Calculated properties

Task: estimate the ωB97M-V//PBE0-D3(BJ) result for the gas-phase reaction AlCl2(NEt2) → AlCl2 + NEt2 (remark: not checked against measurements).
Answer: reaction enthalpy for bond cleavage at 298 K 389.3 kJ mol⁻¹, Gibbs free energy change of the reaction at 298 K and 1 bar 333 kJ mol⁻¹, Gibbs free energy change of the reaction at 500 K and 1 bar 294 kJ mol⁻¹ and Gibbs free energy change of the reaction at 700 K and 1 bar 254 kJ mol⁻¹

Task: estimate the rev-vdW-DF2//r²SCAN+rVV10 result for the removal of one surface atom as SiCl4(g) on amorphous Si3N4 with NH2 and NH (rearranged, 3.4 HCl adsorbed per nm²) (1.16 nm² slab cell) (remark: not checked against measurements; a rebuilt layer, which a real surface needn't reach; an upper bound; one patch of a glass that a learned potential made).
Answer: energy required for removal at the least strongly held site found, any ligands being taken from the surface 4.37 eV

Q: What does r²SCAN+rVV10 give for Pt(acac)2 adsorbed on bare Cu(111) (coverage 0.67 per nm², intact)?
A: The net charge of the adsorbed species by Bader partitioning is -0.05 e and the adsorbate-induced work-function shift, Δφ is -1.22 eV.

Q: What does RPBE at r²SCAN's lattice give for a F interstitial in alpha-quartz SiO2 [#154] (defect charge 0, C1 point symmetry)?
A: The bond length r(F–Si) in the defect centre is 1.694 Å.

Q: What does BEEF-vdW on rescaled rev-vdW-DF2 geometries give for the Si-terminated ZrSi2(021) surface with one Si atom at 5.6 Å depth replaced by Sb (axes c < a < b) (remark: the same calculation in rev-vdW-DF2 missed its lab check on pure metals)?
A: The formation energy of substitutional Sb at the Si site relative to SbH3(g) − 3/2 H2(g) and Si(s) is 0.06 eV.

Q: What does r²SCAN give for a Zn atom (with a share of the trapped electrons; neighbours O at 1.92, 2.09 and 2.09 Å; nearest metal Zn at 2.32 Å; 2.51 Å from the defect) at interstitial H (charge -1; as a hydroxyl; nearest metals Zn at 2.4 Å, Zn at 2.4 Å, Zn at 2.5 Å, Zn at 2.5 Å and Ga at 2.6 Å) in low-density amorphous InGaZnO4 (4.75 g/cm³) (remark: such values missed their lab check; a learned potential made the glass; it may ionize in a larger cell; metals trap two of the electrons, and in HSE06 such forms are almost never as stable as charge +1)?
A: The QCC C_Q for Zn-67 is -22.8 MHz and the asymmetry parameter of the nuclear quadrupole interaction is 0.59.

Q: What does ωB97M-V//ωB97X-D3(BJ) give for the gas-phase dissociative ionization e⁻ + SbFBr2 → SbFBr + Br⁺ + 2 e⁻ (remark: not checked against measurements)?
A: The 0 K thermochemical threshold energy is 14.49 eV.

Task: estimate the PBEsol on r²SCAN geometries result for Mn on Ir's site at the coherent twin boundary on (111) in Ir [Fm-3m] (remark: not checked against measurements; this method finds another magnetic state).
Answer: ΔE_seg (site adjacent to the fault plane, nearest position, negative = segregation favored) -0.089 eV

Task: estimate the rev-vdW-DF2 result for a bilayer of WSSe (S-W-Se from the bottom) on MoSe2 in AbA AbA stacking (stacking order: bottom → top, anions: uppercase, in-plane lattices: strained to match) (remark: not checked against measurements).
Answer: ΔV (top vacuum − bottom vacuum) 675.3 mV

Task: estimate the r²SCAN with HSE06 band edges result for a C interstitial in zinc blende ZnSe [#216] (using elemental reference phases for the atomic chemical potentials) (remark: a lower state may be missing; not checked against measurements).
Answer: defect formation enthalpy with the Fermi energy at midgap 5.51 eV and thermodynamically stable charge state at E_F = E_VBM + E_g/2 0.00 e

Q: What does LAK on r²SCAN geometries give for an In atom (with a share of the trapped electrons; neighbours O at 2.14, 2.18 and 2.31 Å; nearest metal Ga at 2.70 Å; 3.66 Å from the defect) at interstitial H (charge -1; as a hydroxyl; nearest metals In at 2.6 Å, In at 2.8 Å, Ga at 2.9 Å, Ga at 3.0 Å and Ga at 3.4 Å) in a-InGaO (In:Ga = 1:2) (remark: such values missed their lab check, which had only other elements; a learned potential made the glass; metals trap two of the electrons, and in HSE06 such forms are almost never as stable as charge +1)?
A: The ¹¹⁵In NQCC (C_Q) is -344 MHz and the asymmetry parameter of the nuclear quadrupole interaction is 0.67.

Q: What does PBE0-D3(BJ)/SMD//B3LYP-D4 give for the wet-etch step in which HF in water breaks the Zr-O bond of the ZrO2 cluster model Zr(OH)2F-OZr(OH)3 (1 M etchant, 3 more waters treated explicitly, bond from the metal to the incoming group forms first) (remark: this method missed its lab check; another path, with a much lower barrier, may be taken instead; the metal has fewer neighbors than in many solids, so may react far more easily than its film; the metal may hold too few waters; ωB97M-V's barriers on metals are below measured ones; forms with a further bridge, which can be much lower, were left out)?
A: The maximum Gibbs energy rise from the reactants or any minimum to a later transition state at 25 °C is 36.8 kJ mol⁻¹ and the log10 k (Eyring, per bond, k in s⁻¹, 25 °C, 1 M etchant) is 6.3.